Calculated properties

* Hf2AuN (P63/mmc), carbon interstitial: r2SCAN single-atom carbon binding energy in the host -1.65 eV, volume change on inserting one C atom 2.5 Å³, change in total magnetic moment of the cell on adding one C atom 0.00 μB
* SrZn2Sb2 (P-3m1): r2SCAN+rVV10 formation energy per atom -0.59 eV per atom
* AlN (F-43m): G0W0 from r2SCAN calculated fundamental band gap from G₀W₀ 5.35 eV [observed: band gap 5.34 eV (zinc blende, indirect)]
* zinc aluminum sulfide (Fd-3m): HSE06 calculated band gap 3.43 eV [observed: band gap 3.42 eV (spinel)]